Calculated properties

Q: What does LAK with a full core hole on r²SCAN geometries give for an O atom (neighbours Zn at 1.97 Å (which has 4 O), Zn at 2.02 Å (5 O), In at 2.13 Å (6 O), In at 2.17 Å (6 O)) in a-In-Zn-O (cation ratio In:Zn = 2:1) (quenched, defect-free, sample ID 5, 1 eV broadening applied, energy calibrant: measured ZnO peak) (remark: such values missed their lab check; a learned potential made the glass)?
A: The O K-edge onset energy (σ = 0.25 Mb) is 532.12 eV, the O K-edge XAS centroid (528–548 eV) is 538.52 eV, the energy of the 1st of 3 peaks in the oxygen K-edge X-ray absorption spectrum is 534.9 eV, the E_peak (O K-edge XAS, 2nd of 3 peaks) is 536.6 eV and the O K-edge absorption peak energy (3rd of 3 peaks) is 541.9 eV.

Q: What does r²SCAN ΔSCF on r²SCAN+rVV10 geometries give for an O atom (bonded to W, and to 3 Mo of the surface) of intact adsorbed WOCl4 on uncovered (110) face of molybdenum (surface coverage 0.89 nm⁻²) (remark: not checked against measurements; partly dissociated, with a bond stretched by over 18%; at best metastable, as a reacted form is lower)?
A: The ΔBE(O 1s) vs. O bonded to W in WOCl₄(g) (adsorbate-free surface work function Φ added) is -3.43 eV, the O 1s BE shift, initial-state part (adsorbate-free surface WF added, reference: O bonded to W in gas-phase WOCl₄) is -0.77 eV and the O 1s BE shift due to final-state effects, referenced to O bound to W in WOCl₄ vapor (WF of the adsorbate-free surface added to the BE) is -2.66 eV.

Q: What does DFT-r2SCAN give for an In atom (bonded to 6 O; 3.88 Å from the defect) at interstitial H (charge +1; as a hydroxyl; nearest metals Zn at 2.4 Å, In at 2.7 Å, In at 2.8 Å, In at 3.0 Å and In at 3.5 Å) in a-In-Zn-O (cation ratio In:Zn = 5:1) (remark: such values missed their lab check, which had only other elements; a learned potential made the glass)?
A: The ¹¹⁵In quadrupole coupling C_Q (eQV_zz/h) is 118 MHz and the asymmetry parameter η of the electric field gradient tensor is 0.68.

Task: estimate the DFT-PBEsol result for the band of the Hf-O stretch of OH bonded to Hf (mixed with the bend of OH bonded to Hf; the 3rd highest in wavenumber of 3 such; 2 modes per cell) at the reacting site before the step Hf-O-H* + SiCl4 → Hf-O-SiCl3* + HCl (earlier: HfCl4 binds at O-H and loses Cl as HCl, then H2O replaces the grafted group's Cl with OH, releasing HCl (three times)) on α-cristobalite SiO₂(101) with a single-silanol density of 4.9 nm⁻² (1.6 nm² per periodic cell) (remark: not checked against measurements; rough, from few k-points).
Answer: IR intensity per cell summed over both in-plane directions 410 km/mol

Q: What does DFT-HSE06 give for Cu at the B position in BN (boron nitride) in F-43m (total spin moment of 2 μB in the 0 charge state and 1 μB in the -1 charge state, with a metastable structure in the 0 charge state) (remark: such values missed their lab check)?
A: The photoluminescence linewidth at 0 K for recombination of a conduction-band electron with the defect in charge state 0 is 0.47 eV.

Task: estimate the r²SCAN+rVV10 result for an unsupported 6-cation-layer (100) slab cleaved from ferroelectric o-Hf₀.₅Zr₀.₅O₂ (Pca21) (polar axis c, Hf and Zr in alternating planes, 1×2 cell, bare, doped with 1 Be for Hf and 1 O vacancy per 51 Å² cell, dopants in the second cation layer at the face with the lower vacuum level before doping) (remark: not checked against measurements; the doped film is only metastable).
Answer: doping energy per Be atom, wurtzite BeO source and m-HfO₂ sink 1.510 eV per Be and change in the vacuum-level step ΔE_vac due to doping (high-E_vac minus low-E_vac surface, labeled before doping) -0.26 eV

Task: estimate the RPBE//r²SCAN+rVV10 result for the reaction Hf(acnac)2* + Cl* + Hacnac(g) → Hf(acnac)3* + HCl(g) (acnac = 4-iminopent-2-en-2-olate) at a top Hf atom (originally bonded to 4 O and 3 Cl) on chlorinated monoclinic HfO₂(-111) surface at a Cl coverage of 9.2 nm⁻² (1.31 nm² slab cell) (remark: not checked against measurements; includes the strain of a crowded layer; may include a rearrangement of the surface).
Answer: reaction energy of ligand uptake 1.11 eV

Q: What does G0W0@r²SCAN + r²SCAN relaxation energies give for Rh at the Be position in wurtzite beryllia in P6₃mc (remark: less sure for a partly filled d or f shell; an unsure finite-size correction; the carriers may be the host's own; a charge may not be stable; the host's gap may be too narrow; not converged with the cell's size; not checked against measurements)?
A: The (2+/3+) level relative to the valence band maximum is 0.96 eV.

Task: estimate the RPBE//rev-vdW-DF2 result for the reaction 2 MoOCl4(g) + Si2H6(g) → MoSi2(s) + MoO2Cl2(g) + 3 Cl2(g) + 3 H2(g) (remark: this method missed its lab check, putting depositions too far uphill).
Answer: ΔE_rxn (electronic) 4.53 eV, reaction free energy at 200 °C with each gas at 1 bar 2.22 eV, reaction free energy at 300 °C with each gas at 1 bar 1.78 eV and reaction free energy at 400 °C with each gas at 1 bar 1.34 eV

Q: What does DFT-HSE06 give for C on O's site next to interstitial H in bixbyite In2O3 in Ia-3 (net spin 0 μB at charge +3 and 1 μB at charge +2, in a metastable form at charge +3) (remark: it has rearranged away from the named sites; one charge is never the lowest (negative U); such energies were too low in their lab check)?
A: The vertical optical ionization energy, electron to the conduction band, initial charge state +2 is 2.46 eV.

Q: What does DFT-r2SCAN give for cleavage fracture on (100) planes in SiC (carborundum) in F-43m (complementary Si- and C-terminated surfaces, initial interplanar distance 1.09 Å at the cleavage plane) (remark: may depend on the slab's thickness; on a k-mesh that may miss the band edges)?
A: The calculated bandgap after rigid cleavage with the two halves far apart is 0.00 eV.

Task: estimate the DFT-r2SCAN result for ZrO₂:(Sc,W) in the polar Pca2₁ phase, on 6.25% and 3.12% of cation sites respectively (fully relaxed, single Zr₂₉Sc₂WO₆₄ SQS) (remark: not checked against measurements).
Answer: lattice parameter a 5.282 Å, unit-cell edge b 5.060 Å and c 5.090 Å

Q: What does HSE06 on r²SCAN+rVV10 geometries give for polar orthorhombic (Pca21) Hf0.5Zr0.5O2 with Sc on 6.25% of the cation sites and H on 3.12% of the anion sites (stress-free, one quasi-random Hf15Zr15Sc2O62H2 cell, uniform polarization reversal with the polar and spacer layers swapping roles) (remark: not checked against measurements; may be too low, as this method's own top may lie elsewhere; another path to the same state is lower)?
A: The ferroelectric switching barrier is 59.7 meV per formula unit.

Task: estimate the RPBE on r²SCAN+rVV10 geometries result for a short-circuited Pd(001)/PbZr₀.₅Ti₀.₅O₃(001)/Pd(001) capacitor with a tetragonal P4mm film (17-cation-plane film ending in (Zr,Ti)O₂, chemically ordered alloy, fcc Pd lattice-matched to the film, atomically abrupt single-domain model) (remark: not checked against measurements; sensitive to spin).
Answer: internal electric field along the film normal (positive along the polarization) -3.3 MV/cm

Task: estimate the DFT-HSE06 result for Rh at the Ti position in rutile titania in P4₂/mnm (net magnetization 1 μB (q = 0), 0 μB (q = -1)) (remark: depends on the cell's size; such energies were too low in their lab check).
Answer: vertical optical emission energy, conduction band to defect, charge 0 before capture 1.51 eV and vertical optical ionization energy, electron to the conduction band, initial charge state -1 2.89 eV

Task: estimate the RPBE on r²SCAN geometries result for Cd diffusion via vacancies in ZrB₂ (zirconium boride) in P6/mmm (substitutional on the Zr site, paired with V_Zr) (remark: not checked against measurements; activation energies built on it missed their lab check).
Answer: migration energy in the (001) plane 4.92 eV, E_m (3D), upper bound 8.10 eV and energy of the highest solute–vacancy exchange transition state above the lowest-energy solute–vacancy pair 0.80 eV